First-principles data

Si–C scission (cluster: Si(OH)3-CH3, model for: low-k OSG, etchant: aq. OH⁻) (microsolvated by 2 extra waters, 1 mol/L etchant, associative route) was studied in PBE0-D3(BJ)/SMD//B3LYP-D4 (remark: this method missed its lab check; B3LYP-D4 and ωB97M-V disagree, so the saddle may be misplaced), where its Gibbs energy barrier at 25 °C (largest rise from the reactants or any minimum reached first) equals 126.9 kJ/mol and its log10 of the Eyring rate per bond in s⁻¹ (25 °C, 1 mol/L of etchant) equals -9.4. Within r2SCAN+rVV10, the reaction Ca* + 2 F* + 2 Ga(NMe2)3(g) → Ca vacancy + Ca(NMe2)2(g) + 2 GaF(NMe2)2(g) at a top Ca atom (originally bonded to 7 F) on CaF2(111) (1.52 nm² cell) (remark: this method missed its lab check on which materials etch) is found to have an overall reaction energy per atom removed of 8.42 eV. Sr on Zr's site next to Ta on Zr's site in monoclinic ZrO2 in P21/c (charge 0, spin 1/2, about C1 symmetry, nucleus: O with 1 O at 2.09 Å and 4 Zr at 2.22 to 2.47 Å, 2.09 Å from the atom with the most spin) was studied in r2SCAN on HSE06 geometries (remark: this charge is never the stable one; in a test radical the isotropic part was over 25% off the all-electron value), where its isotropic ¹⁷O hyperfine coupling a equals -98.0 MHz and its axial ¹⁷O hyperfine coupling b (A∥ = a + 2b) equals -68.8 MHz. the reaction Mo(acac)3(g) + 5/4 CH3CH2OH(g) → Mo(s) + 7/2 CH3CCC(CH3)O(g) + 15/4 H2O(g) (acac: acetylacetonate) was studied in ωB97M(2) with measured sublimation enthalpies (remark: the same calculation in ωB97M-V missed its lab check), where its reaction enthalpy at 298 K equals 7.40 eV. Within PW6B95-D3(BJ)//ωB97X-D3(BJ), the gas-phase silylation In(CH3)3 + Si2Cl6 → In(SiCl3)(CH3)2 + SiCl3CH3 (remark: not checked against measurements; a lower saddle may exist) is found to have a transition-state enthalpy at 298 K (relative to the separated reactants, singlet path, step 1 of 2) of 74.8 kJ/mol. Within DFT-r2SCAN, V migration by the interstitial mechanism in TiTaN2 in I41/amd (an ordered alloy) is found to have a Bader charge of V (in the lowest state) of 0.75 e, a magnetic moment of V (in the lowest state) of 0 μB, a relaxation volume (in the lowest state) of 20.0 Å³, a shortest V-N distance (in the lowest state) of 1.92 Å, a shortest V-Ti distance (in the lowest state) of 2.12 Å and a shortest V-Ta distance (in the lowest state) of 2.49 Å. Within RPBE on r2SCAN geometries, the recoil ejection of O from the surface of initially bare cubic TaN(100), then modified (added O: 1.3 per nm²) (outermost O coordinated to 1 Ta of the surface, kicked straight out along the normal, lateral cell area 0.77 nm², 0 K) (remark: not checked against measurements) is found to have a frozen-atom removal energy (to take neutral O far away with every atom frozen) of 8.56 eV. Within PBEsol ΔSCF on r2SCAN+rVV10 geometries, a surface Hf atom (bonded to 4 O, and to 2 F of the adsorbate; 0.9 Å below the adsorbate-free surface's top heavy atom) beside reacted NF3 (split into N (on O) and 3 × F (on Hf)) on bare m-HfO2(001) surface (surface concentration Γ = 0.95 nm⁻²) (remark: its lab check passed, but had no case like this; the surface is metastable, as it has a lower form; its calibration, in a metal, may not carry over; other products may be lower; less sure for a transition metal in a compound) is found to have a core-level Hf 4f7/2 binding energy (from the vacuum level of the adsorbate-free surface, calibrated to one measured line) of 22.07 eV. An In atom (bonded to 5 O; to 6 O without the defect; 2.60 Å from the defect) at an O vacancy (charge 0; the missing O was bonded to 4 In; nearest metals In at 1.6 Å, In at 2.2 Å, In at 2.2 Å, In at 2.6 Å and In at 3.6 Å) in amorphous oxide of In and Ga in the atomic ratio 2:1 was studied in DFT-r2SCAN (remark: not checked against measurements; a learned potential made the glass; with the core hole its sign may differ), where its initial-state In 1s binding-energy shift (relative to its element's mean in the defect-free film) equals 0.54 eV and its initial-state In 1s binding-energy shift (relative to the same atom without the defect) equals 0.21 eV. Within RPBE//r2SCAN+rVV10, the reaction CoCl2(PMe3)2* + 2 H* (on O) → Co vacancy holding 2 H + CoCl2(PMe3)2(g) at a top Co atom (originally bonded to 5 O) on bare CoO(100) (1.42 nm² cell) (remark: not checked against measurements; a structure isn't fully relaxed; another spin state is close in energy) is found to have a desorption energy of the etch product of -0.12 eV. A Be_Sb center in stibnite S3Sb2 in No. 62 (Wyckoff 4c, CN = 6 (S), d_avg = 2.84 Å) was studied in DFT-HSE06 (remark: not checked against measurements), where its transition level above valence band (+1/-1) equals 0.74 eV and its transition level below conduction band (+1/-1) equals 1.10 eV. Within ωB97M-V/SMD//B3LYP-D4 with no outer waters, the aqueous conversion of [Bi(C5H7O2)(OH)(H2O)2]⁺ (roughly square pyramidal, singlet, ligand bound by 2 carbonyl O) to [Bi(C5H7O2)(OH)(H2O)3]⁺ (pentagonal pyramidal, singlet, ligand bound by 2 carbonyl O) (balanced by liquid water; ligand, in any protonation state: acetylacetonate) (remark: not checked against measurements) is found to have a standard Gibbs energy change at 25 °C of 1.8 kJ/mol.